{"formula": "the reaction Ti(CH3)2Cp2* → Ti(cyclo[CCHCHCHCH])(CH3)2(Cp)* + H* on Si-terminated TiSi(210) (axes b < c < a)", "xc": "rev-vdW-DF2", "remark": "this method puts whole depositions too far uphill", "reaction energy for separately adsorbed reactants and products [eV]": -0.54}
{"formula": "reaction Mo(CH3C(CH2)(CH3)N)((CH3)3CN)Cl2* → Mo((CH3)3CN)Cl2* + CH3C(CH2)(CH3)N* on Mo(110)", "xc": "rev-vdW-DF2", "remark": "this method puts whole depositions too far uphill; a bond is so stretched that an adsorbate may be little more than its pieces", "reaction energy for separately adsorbed reactants and products [eV]": 0.01}
{"formula": "amorphous LaAlO3", "case": "reaction La-O + H2O → La-OH + H-O of one molecule with one La-O bond, lowest found in a search over such bonds", "xc": "r²SCAN on r²SCAN+rVV10 geometries", "remark": "the same calculation in r2SCAN+rVV10 missed its lab check on reaction energies; a learned potential made the glass; the search is unsure in glasses with a metal; the attacked bond doesn't fully break", "energy change on reaction, starting from the free gas and the gas-free glass (negative when favoured) [eV]": -1.56}
{"formula": "CH₂CH(CH₂)O* → CH₂CHCH₂* + O* on Ir(211)", "xc": "r²SCAN+rVV10//rev-vdW-DF2", "remark": "not checked against measurements", "reaction energy for separately adsorbed reactants and products [eV]": -1.61}